Within transition-state theory on r2SCAN+rVV10, the reaction Ge-S + NH3 → Ge-NH2 + H-S of one molecule with one Ge-S bond in a-GeS₂ (a single typical 2.23 Å bond between the attacked Ge (bound to 4 S) and the leaving S (bound to 2 Ge, bond angle 109°)) (remark: not checked against measurements; a learned potential made the glass; may be several orders of magnitude too high; a higher saddle may lie on the way; no tunnelling or back reaction) is found to have a log10 of the rate constant in s⁻¹ from the pre-reaction complex at 25 °C of 0.6 and a log10 of the reaction rate per bond in s⁻¹ at 25 °C, in equilibrium with the gas at 1 bar of -10.2.

Within rev-vdW-DF2 + harmonic transition-state theory, inward diffusion of H at the stepped Rh(211) surface (1.4 H atoms/nm², from its most stable site up to 2.15 Å deep to that 2.15 to 4.3 Å deep, no tunneling) (remark: this method missed its lab check) is found to have a base-10 logarithm of the rate constant in s⁻¹ at 200 °C of 6.5, a base-10 logarithm of the rate constant in s⁻¹ at 300 °C of 7.6 and a base-10 logarithm of the rate constant in s⁻¹ at 400 °C of 8.4.

The reaction Se-Se + H2 → Se-H + H-Se of one molecule with one Se-Se bond in a-As₂Se₃ (at one 2.37 Å bond picked for a low product, with the attacked Se bonded to 1 Se and 1 As, and the leaving Se to 1 Se and 1 As at an angle of 97° to the bond) was studied in transition-state theory on r2SCAN+rVV10 (remark: not checked against measurements; a learned potential made the glass; other bonds change too; may be several orders of magnitude too high; no tunnelling or back reaction), where its log10 of the rate constant in s⁻¹ from the pre-reaction complex at 25 °C equals -15.1 and its log10 of the reaction rate per bond in s⁻¹ at 25 °C, in equilibrium with the gas at 1 bar equals -25.0.

Within BEEF-vdW + harmonic transition-state theory on rescaled rev-vdW-DF2 geometries and vibrations, H diffusion into the Mo(100) surface (without tunnelling corrections, from the most favourable site in the first 2.15 Å below the surface to the most favourable one 2.15–4.3 Å deep, 1.3 H atoms/nm²) (remark: the same calculation in rev-vdW-DF2 missed its lab check) is found to have a base-10 logarithm of the rate constant in s⁻¹ at 200 °C of 9.5, a base-10 logarithm of the rate constant in s⁻¹ at 300 °C of 10.2 and a base-10 logarithm of the rate constant in s⁻¹ at 400 °C of 10.6.

Within r2SCAN+rVV10 + harmonic transition-state theory on rescaled rev-vdW-DF2 geometries and vibrations, outward migration of H at the Si-terminated (011) surface of MnP-type RhSi (axes b < a < c, the most weakly bound atom of an adsorbed layer of 10.1 H atoms/nm² (8 per cell), with the others left on the surface, from its most stable site up to 2.15 Å deep to that on the surface, no tunneling) (remark: not checked against measurements) is found to have a base-10 logarithm of the rate constant in s⁻¹ at 200 °C of 11.4, a base-10 logarithm of the rate constant in s⁻¹ at 300 °C of 11.7 and a base-10 logarithm of the rate constant in s⁻¹ at 400 °C of 11.9.

Within transition-state theory on r2SCAN+rVV10, the reaction Nb-O + NH3 → Nb-NH2 + H-O of one molecule with one Nb-O bond in a-Nb₂O₅ (breaking one 3.39 Å bond, chosen for its low saddle-point energy, between an attacked Nb with 5 O ligands and a leaving O linking 2 Nb at 113° and 134° to the bond) (remark: not checked against measurements; a learned potential made the glass; other bonds change too; may be several orders of magnitude too high; the search is unsure in glasses with a metal; includes the molecule's move from another atom, where it may react more easily; the attacked bond doesn't fully break; no tunnelling or back reaction) is found to have a log10 of the rate constant in s⁻¹ from the pre-reaction complex at 25 °C of -2.0.

Within BEEF-vdW + harmonic transition-state theory on rescaled rev-vdW-DF2 geometries and vibrations, inward diffusion of O at the Si/Ti-terminated Ti5Si3(0001) surface (the most weakly bound atom of an adsorbed layer of 4.2 O atoms/nm² (2 per cell), with the others left on the surface, from its most stable site on the surface to that up to 2.15 Å deep) (remark: not checked against measurements; the saddle leads to a state with another adatom moved) is found to have a base-10 logarithm of the rate constant in s⁻¹ at 200 °C of -0.3, a base-10 logarithm of the rate constant in s⁻¹ at 300 °C of 2.0 and a base-10 logarithm of the rate constant in s⁻¹ at 400 °C of 3.6.

outward diffusion of N at the stepped Ru(10-15) surface (the most weakly bound atom of an adsorbed layer of 9.9 N atoms/nm² (10 per cell), with the others left on the surface, from its most stable site up to 2.15 Å deep to that on the surface) was studied in RPBE + harmonic transition-state theory on rescaled rev-vdW-DF2 geometries and vibrations (remark: not checked against measurements; rough, as the saddle is mainly a motion of other atoms; the saddle leads to a state with another adatom moved), where its base-10 logarithm of the rate constant in s⁻¹ at 200 °C equals -1.7, its base-10 logarithm of the rate constant in s⁻¹ at 300 °C equals 0.9 and its base-10 logarithm of the rate constant in s⁻¹ at 400 °C equals 2.7.

inward migration of O at the ScSi(010) surface with Sc termination (c shortest, b longest axis, 1.7 O nm⁻², surface minimum → subsurface minimum no more than 2.15 Å deep) was studied in RPBE + harmonic transition-state theory on rescaled rev-vdW-DF2 geometries and vibrations (remark: not checked against measurements; run without spin, though it may be magnetic), where its base-10 logarithm of the rate constant in s⁻¹ at 200 °C equals -13.3, its base-10 logarithm of the rate constant in s⁻¹ at 300 °C equals -8.8 and its base-10 logarithm of the rate constant in s⁻¹ at 400 °C equals -5.6.

Within transition-state theory on r2SCAN+rVV10, the reaction Al-O + H2 → Al-H + H-O of one molecule with one Al-O bond in a-Zr₂Al₂O₇ (at a single typical bond 2.08 Å long, where the attacked aluminum has 5 Al–O bonds and the leaving oxygen has 2 O–Al and 2 O–Zr bonds, the reacting one at 91°, 94° and 109° to the others) (remark: not checked against measurements; a learned potential made the glass; other bonds change too; the search is unsure in glasses with a metal; a higher saddle may lie on the way; no tunnelling or back reaction) is found to have a log10 of the rate constant in s⁻¹ from the pre-reaction complex at 400 °C of 5.3, a log10 of the reaction rate per bond in s⁻¹ at 400 °C, in equilibrium with the gas at 1 bar of -9.4, a log10 of the rate constant in s⁻¹ from the pre-reaction complex at 900 °C of 8.4 and a log10 of the reaction rate per bond in s⁻¹ at 900 °C, in equilibrium with the gas at 1 bar of -2.7.

Within transition-state theory on r2SCAN+rVV10, the reaction Si-H + H2 → Si-H + H2 of one molecule with one Si-H bond in silicon-rich a-SiN:H ([H] = 13 at.%, cell composition Si₅₂N₅₆H₁₆) (at one 1.49 Å bond picked for a low transition state, with the attacked Si bonded to 1 H, 2 N and 1 Si, and the leaving H to 1 Si) (remark: not checked against measurements; the glass is a bond-switching model; other bonds change too; may be several orders of magnitude too high; no tunnelling or back reaction) is found to have a log10 of the rate constant in s⁻¹ from the pre-reaction complex at 25 °C of -21.9 and a log10 of the reaction rate per bond in s⁻¹ at 25 °C, in equilibrium with the gas at 1 bar of -24.7.

S diffusion into the Ti(0001) surface (θ_S = 1.9 atoms/nm², lowest surface minimum → lowest subsurface minimum ≤ 2.15 Å deep) was studied in r2SCAN+rVV10 + harmonic transition-state theory on rescaled rev-vdW-DF2 geometries and vibrations (remark: not checked against measurements; magnetic, but relaxed without spin; a whole plane shifted sideways, so it may depend on the slab's size; rough, as the saddle is mainly a motion of other atoms), where its base-10 logarithm of the rate constant in s⁻¹ at 200 °C equals -5.0, its base-10 logarithm of the rate constant in s⁻¹ at 300 °C equals -2.0 and its base-10 logarithm of the rate constant in s⁻¹ at 400 °C equals 0.2.

Within r2SCAN+rVV10 + harmonic transition-state theory on rescaled rev-vdW-DF2 geometries and vibrations, inward migration of N at the NbSi₂(101̄2) surface with Si termination (θ_N = 1.0 atoms/nm², lowest surface minimum → lowest subsurface minimum ≤ 2.15 Å deep) (remark: not checked against measurements) is found to have a base-10 logarithm of the rate constant in s⁻¹ at 200 °C of -8.1, a base-10 logarithm of the rate constant in s⁻¹ at 300 °C of -4.4 and a base-10 logarithm of the rate constant in s⁻¹ at 400 °C of -1.8.

Within rev-vdW-DF2 + harmonic transition-state theory, indiffusion of atomic oxygen at the cobalt/silicon-terminated CoSi₂(110) surface (θ_O = 1.2 atoms/nm², lowest surface minimum → lowest subsurface minimum ≤ 2.15 Å deep) (remark: not checked against measurements; a lower route may have been missed) is found to have a base-10 logarithm of the rate constant in s⁻¹ at 200 °C of -21.5, a base-10 logarithm of the rate constant in s⁻¹ at 300 °C of -15.5 and a base-10 logarithm of the rate constant in s⁻¹ at 400 °C of -11.3.

The reaction Si-O + HF → Si-F + H-O of one molecule with one Si-O bond in amorphous Y2Si2O7 (at one 1.67 Å bond picked as typical, with the attacked Si bonded to 4 O, and the leaving O to 2 Si at an angle of 123° to the bond) was studied in transition-state theory on r2SCAN+rVV10 (remark: not checked against measurements; a learned potential made the glass; other bonds change too; the search is unsure in glasses with a metal; the highest of 2 saddles; the H passes by way of another atom; rough, as the saddle's unstable mode wasn't resolved; a higher saddle may lie on the way; no tunnelling or back reaction), where its log10 of the rate constant in s⁻¹ from the pre-reaction complex at 400 °C equals -6.4, its log10 of the reaction rate per bond in s⁻¹ at 400 °C, in equilibrium with the gas at 1 bar equals -6.6, its log10 of the rate constant in s⁻¹ from the pre-reaction complex at 900 °C equals 1.7 and its log10 of the reaction rate per bond in s⁻¹ at 900 °C, in equilibrium with the gas at 1 bar equals -1.2.

Within transition-state theory on r2SCAN+rVV10, the reaction Si-CH3 + HBr → Si-Br + CH4 of one molecule with one Si-CH3 bond in organosilicate glass (SiCOH) with CH3/Si = 1 (Si₂₂C₂₂O₃₃H₆₆ model) (attack on Si bonded to 3 O and 1 C, cleaving one typical 1.84 Å bond to C that carries 3 H and 1 Si, at 109°, 112° and 112° to that bond) (remark: not checked against measurements; the glass is a bond-switching model; may be several orders of magnitude too high; no tunnelling or back reaction) is found to have a log10 of the rate constant in s⁻¹ from the pre-reaction complex at 25 °C of -21.3 and a log10 of the reaction rate per bond in s⁻¹ at 25 °C, in equilibrium with the gas at 1 bar of -21.4.

Within BEEF-vdW + harmonic transition-state theory on rescaled rev-vdW-DF2 geometries and vibrations, O diffusion into the Pt(111) surface (most weakly bound O adatom at a coverage of 4.2 atoms/nm² (2 per cell), the rest remaining adsorbed, from its most stable surface site to its most stable subsurface site within 2.15 Å of the surface) (remark: not checked against measurements) is found to have a base-10 logarithm of the rate constant in s⁻¹ at 200 °C of -1.4, a base-10 logarithm of the rate constant in s⁻¹ at 300 °C of 1.1 and a base-10 logarithm of the rate constant in s⁻¹ at 400 °C of 2.8.

Within transition-state theory on r2SCAN+rVV10, the reaction Na-O + NH3 → Na-NH2 + H-O of one molecule with one Na-O bond in a-Na₂Si₂O₅ (single typical site, bond length 2.24 Å, first shell of target Na: 5 O, of leaving O: 1 Si and 3 Na, angles to the bond at O: 86°, 116°, 120°) (remark: not checked against measurements; a learned potential made the glass; other bonds change too; the search is unsure in glasses with a metal; the attacked bond doesn't fully break; a higher saddle may lie on the way; no tunnelling or back reaction) is found to have a log10 of the rate constant in s⁻¹ from the pre-reaction complex at 400 °C of 1.9 and a log10 of the rate constant in s⁻¹ from the pre-reaction complex at 900 °C of 6.8.

N in-diffusion at γ-TiAl(110) with Al termination (indices of the four-atom cell, 1.5 N atoms/nm², from its most stable site up to 2.15 Å deep to that 2.15 to 5 Å deep) was studied in r2SCAN+rVV10 + harmonic transition-state theory on rescaled rev-vdW-DF2 geometries and vibrations (remark: not checked against measurements; the slab may have a lower magnetic state), where its base-10 logarithm of the rate constant in s⁻¹ at 200 °C equals -14.2, its base-10 logarithm of the rate constant in s⁻¹ at 300 °C equals -9.4 and its base-10 logarithm of the rate constant in s⁻¹ at 400 °C equals -6.1.

Within transition-state theory on r2SCAN+rVV10, the reaction Al-O + HBr → Al-Br + H-O of one molecule with one Al-O bond in amorphous Al2SiO5 (at one 2.09 Å bond picked for a low transition state, with the attacked Al bonded to 5 O, and the leaving O to 1 Si and 2 Al at angles of 92° and 132° to the bond) (remark: not checked against measurements; a learned potential made the glass; the search is unsure in glasses with a metal; no tunnelling or back reaction) is found to have a log10 of the rate constant in s⁻¹ from the pre-reaction complex at 400 °C of 6.9, a log10 of the reaction rate per bond in s⁻¹ at 400 °C, in equilibrium with the gas at 1 bar of 3.8, a log10 of the rate constant in s⁻¹ from the pre-reaction complex at 900 °C of 9.2 and a log10 of the reaction rate per bond in s⁻¹ at 900 °C, in equilibrium with the gas at 1 bar of 4.4.

Within BEEF-vdW + harmonic transition-state theory on rescaled rev-vdW-DF2 geometries and vibrations, outward migration of oxygen at W(100) (1.2 × 10¹⁴ O atoms/cm², migration from the most favorable site 2.15–4.3 Å deep to the most favorable one no deeper than 2.15 Å) (remark: the same calculation in rev-vdW-DF2 missed its lab check) is found to have a base-10 logarithm of the rate constant in s⁻¹ at 200 °C of 12.0, a base-10 logarithm of the rate constant in s⁻¹ at 300 °C of 12.1 and a base-10 logarithm of the rate constant in s⁻¹ at 400 °C of 12.3.

outward diffusion of B at the Al-terminated θ-CuAl2(001) surface (1.4 B atoms/nm², from its most stable site 2.15 to 5 Å deep to that up to 2.15 Å deep) was studied in BEEF-vdW + harmonic transition-state theory on rescaled rev-vdW-DF2 geometries and vibrations (remark: not checked against measurements), where its base-10 logarithm of the rate constant in s⁻¹ at 200 °C equals 7.1, its base-10 logarithm of the rate constant in s⁻¹ at 300 °C equals 8.2 and its base-10 logarithm of the rate constant in s⁻¹ at 400 °C equals 8.9.

The reaction Sr-O + NH3 → Sr-NH2 + H-O of one molecule with one Sr-O bond in amorphous SrTiO3 (at one 2.5 Å bond picked as typical, with the attacked Sr bonded to 8 O, and the leaving O to 1 Ti and 4 Sr at angles of 87°, 95°, 104° and 105° to the bond) was studied in transition-state theory on r2SCAN+rVV10 (remark: not checked against measurements; a learned potential made the glass; other bonds change too; may be several orders of magnitude too high; the search is unsure in glasses with a metal; includes the molecule's move from another atom, where it may react more easily; the attacked bond doesn't fully break; no tunnelling or back reaction), where its log10 of the rate constant in s⁻¹ from the pre-reaction complex at 25 °C equals -7.5.

Within rev-vdW-DF2 + harmonic transition-state theory, inward migration of O at the PtSi(011) surface with Si termination (b < a < c, 1.3 × 10¹⁴ cm⁻² O, initial state the most stable surface site, final state the most stable site up to 2.37 Å deep) (remark: not checked against measurements; metastable, as a structure with a displaced host atom lies lower; the saddle leads to a state with a displaced host atom) is found to have a base-10 logarithm of the rate constant in s⁻¹ at 200 °C of -15.6, a base-10 logarithm of the rate constant in s⁻¹ at 300 °C of -10.8 and a base-10 logarithm of the rate constant in s⁻¹ at 400 °C of -7.4.